Calculated properties

We ran r2SCAN+SOC + Boltzmann transport with a constant mean free path on antiperovskite Ti3InC (Pm-3m) (r2SCAN structure) (remark: the same calculation in r2SCAN missed its lab check) and found that its ordinary weak-field Hall coefficient at 295 K (negative if electron-like) is 2.23 ×10⁻¹⁰ m³/C. When the etch reaction NiO(s) + 2 HCOOH(g) → Ni(HCOO)2(g) + H2O(g) of bulk NiO (Fm-3m) is calculated with r2SCAN+rVV10 (remark: another spin state is close in energy), the overall reaction energy per atom removed is 1.44 eV. We ran HSE06 on interstitial H next to interstitial O in β-Si3N4 (P63/m) (charge 0, spin 1/2, about C1 symmetry, nucleus: Si with 4 N at 1.72 to 1.74 Å, 3.04 Å from the atom with the most spin) (remark: this charge is never the stable one) and found that its net spin on the atom (in its Voronoi cell) is 0.000 electrons. When the gas-phase reaction Si(OCH3)3(CH2CH2CH3) + Si(O)(OSiH3)2 → Si(OCH3)(OSiH3)2(OSi(OCH3)2(CH2CH2CH3)) (second reactant: a molecular model of a silanone, which is an Si=O; surface modeled: silica) is calculated with ωB97M-V//ωB97X-D3(BJ) (remark: not checked against measurements), the reaction enthalpy at 298 K is -339.1 kJ/mol, the Gibbs energy of reaction at 100 °C and 1 bar is -262.5 kJ/mol, the Gibbs energy of reaction at 200 °C and 1 bar is -241.5 kJ/mol, the Gibbs energy of reaction at 300 °C and 1 bar is -220.6 kJ/mol and the Gibbs energy of reaction at 400 °C and 1 bar is -199.8 kJ/mol. We ran rev-vdW-DF2//r2SCAN+rVV10 on the etch step (*O)3SiF + CH3F(g) → (*O)2SiF2 + *OCH3 (CH3F breaking the Si-O back bond) on OH-terminated amorphous SiO2 (4.1 OH nm⁻²) (at the Si atom initially bonded to one F (1.58 Å) and three O (1.60, 1.61, 1.63 Å), 1.63 Å bond cleaved, 1.45 nm² surface cell) (remark: not checked against measurements; one patch of a glass that a learned potential made; one site of one small amorphous model; the reference surface relaxed to a lower form; the surface is metastable, as it has a lower form) and found that its adsorption energy before reaction (negative if bound) is -0.36 eV and its reaction energy (from the separated reactants to the product) is -1.41 eV. We ran r2SCAN+rVV10 on the reaction SiCl4 → SiCl3* + Cl* (opening one of the surface's Si-Si bonds) on Si(100) (2×1) reconstructed surface with every dimer atom capped by one H (simulation cell cross-section 1.18 nm²) (remark: this method missed its lab check on barriers; other bonds change too) and found that its activation barrier (from the adsorbed state) is 2.11 eV and its transition-state energy (relative to the separated reactants) is 1.81 eV. When B substituting for Si at the (112)[1-10] symmetric tilt grain boundary in C11b WSi2 (one solute atom per 0.82 nm²) is calculated with r²SCAN (remark: not checked against measurements; the solute relaxes over 1 Å off that site), the segregation energy from a substitutional site in bulk WSi2 (negative if bound) (most stable site) is -1.51 eV. We ran r2SCAN+rVV10//rev-vdW-DF2 on breakdown of Al(CH3)Cl2 already adsorbed on tungsten (110) into AlCl2* and CH3* (remark: the same calculation in rev-vdW-DF2 missed its lab check; no saddle, as the path falls straight to the products) and found that its energy of the proposed path's top above the adsorbed reactant is 0.26 eV and its energy of the proposed path's top relative to the gas-phase reactant is -2.41 eV. When the gas-phase reaction GeCl(OH)3 → GeCl(OH)2 + OH is calculated with ωB97M-V//PBE0-D3(BJ) (remark: not checked against measurements), the bond dissociation enthalpy at 298 K is 420.2 kJ/mol, the Gibbs energy of reaction at 298 K and 1 bar is 374 kJ/mol, the Gibbs energy of reaction at 500 K and 1 bar is 341 kJ/mol and the Gibbs energy of reaction at 700 K and 1 bar is 309 kJ/mol. When the wet chemical oxidation of the Ge-Si bond in SiGe (cluster model Ge(SiH3)(OH)2-SiH3) by aqueous Br2 (single-step oxidation in 1 M etchant, 3 extra water molecules treated explicitly) is calculated with B3LYP-D4/C-PCM (remark: this method missed its lab check; ωB97M-V's barriers for Ge and SiGe are far above those from measured etch rates), the Gibbs energy rise at 25 °C (between the two points that set ωB97M-V's barrier) is 63.5 kJ/mol. We ran rev-vdW-DF2 on the reaction Ta(N(CH3)2)5(g) + 2 SiH4(g) → TaSi2(s) + 5 CH3NCH2(g) + 13/2 H2(g) (remark: this method missed its lab check, putting depositions too far uphill) and found that its electronic reaction energy is 5.23 eV, its reaction free energy with each gas at 1 bar (200 °C) is -1.45 eV, its reaction free energy with each gas at 1 bar (300 °C) is -2.63 eV and its reaction free energy with each gas at 1 bar (400 °C) is -3.83 eV. When the isolated neutral Zn–Pd diatomic system (lowest-lying state found, measured from the free-atom dissociation limit) is calculated with scalar-relativistic PBE0 (remark: not checked against measurements), the interaction energy (2.2 Å apart) is -1.032 eV.